Simulation summary

[HSE06 hybrid DFT] orthorhombic Li4BN2(N3) (space group No. 65) (remark: without LO-TO splitting): maximum zone-center phonon frequency (no LO-TO splitting) = 2179 cm^-1
[r2SCAN meta-GGA] Li2HF (space group Pmc21) (remark: without LO-TO splitting): maximum zone-center phonon frequency (no LO-TO splitting) = 1039 cm^-1
[r2SCAN+rVV10] hexagonal KSbTe2 (space group No. 194) (remark: without LO-TO splitting): maximum zone-center phonon frequency (no LO-TO splitting) = 167 cm^-1
[r2SCAN+rVV10] AuAlGeTe3 (space group R3m) (remark: without LO-TO splitting): maximum zone-center phonon frequency (no LO-TO splitting) = 368 cm^-1
[r2SCAN+rVV10] rhombohedral sodium yttrium chloride (space group No. 148) (remark: without LO-TO splitting): maximum zone-center phonon frequency (no LO-TO splitting) = 267 cm^-1
[r2SCAN meta-GGA] Mg3SbN (space group Pm-3m) (remark: without LO-TO splitting): maximum zone-center phonon frequency (no LO-TO splitting) = 458 cm^-1
[HSE06 hybrid DFT] orthorhombic NaBeH3 (space group No. 62) (remark: without LO-TO splitting): maximum zone-center phonon frequency (no LO-TO splitting) = 1893 cm^-1
[r2SCAN meta-GGA] Li5BaF7 (space group P31c) (remark: without LO-TO splitting): maximum zone-center phonon frequency (no LO-TO splitting) = 657 cm^-1
[r2SCAN meta-GGA] orthorhombic calcium imide (space group No. 62) (remark: without LO-TO splitting): maximum zone-center phonon frequency (no LO-TO splitting) = 3378 cm^-1
[r2SCAN meta-GGA] Bi2HgSe2Cl4 (space group C2/m) (remark: without LO-TO splitting): maximum zone-center phonon frequency (no LO-TO splitting) = 251 cm^-1
[r2SCAN+rVV10] UMoO6 (space group R3) (remark: without LO-TO splitting): maximum zone-center phonon frequency (no LO-TO splitting) = 909 cm^-1
[r2SCAN+rVV10] LiTlBeCl6 (space group P1) (remark: without LO-TO splitting): maximum zone-center phonon frequency (no LO-TO splitting) = 521 cm^-1
[HSE06 hybrid DFT] trigonal K3Cl2F5 (space group No. 164) (remark: without LO-TO splitting): maximum zone-center phonon frequency (no LO-TO splitting) = 602 cm^-1
[r2SCAN+rVV10] Na2MgF4 (space group Pbam) (remark: without LO-TO splitting): maximum zone-center phonon frequency (no LO-TO splitting) = 562 cm^-1
[r2SCAN meta-GGA] monoclinic TlCuZrTe3 (space group No. 11) (remark: without LO-TO splitting): maximum zone-center phonon frequency (no LO-TO splitting) = 211 cm^-1
[r2SCAN+rVV10] hexagonal Rb6ZnTe4 (space group No. 186) (remark: without LO-TO splitting): maximum zone-center phonon frequency (no LO-TO splitting) = 142 cm^-1
[r2SCAN meta-GGA] hexagonal Sc2(HPO3)3 (space group No. 176) (remark: without LO-TO splitting): maximum zone-center phonon frequency (no LO-TO splitting) = 2507 cm^-1
[r2SCAN meta-GGA] TiIrP (space group F-43m) (remark: without LO-TO splitting): maximum zone-center phonon frequency (no LO-TO splitting) = 292 cm^-1
[HSE06+D3] Ta3O7F (space group Cmm2) (remark: without LO-TO splitting): maximum zone-center phonon frequency (no LO-TO splitting) = 918 cm^-1
[r2SCAN+rVV10] HgCl2 (space group Pnma) (remark: without LO-TO splitting): maximum zone-center phonon frequency (no LO-TO splitting) = 373 cm^-1
[r2SCAN meta-GGA] ZrTi2S6 (space group P-31m) (remark: without LO-TO splitting): maximum zone-center phonon frequency (no LO-TO splitting) = 357 cm^-1
[r2SCAN meta-GGA] Ga2SiO5 (space group Cmc21) (remark: without LO-TO splitting): maximum zone-center phonon frequency (no LO-TO splitting) = 1076 cm^-1
[r2SCAN+rVV10] Cd2P2Se6 (space group R-3) (remark: without LO-TO splitting): maximum zone-center phonon frequency (no LO-TO splitting) = 461 cm^-1
[DFT (PBEsol)] tetragonal NaAlS2 (space group No. 140) (remark: without LO-TO splitting): maximum zone-center phonon frequency (no LO-TO splitting) = 488 cm^-1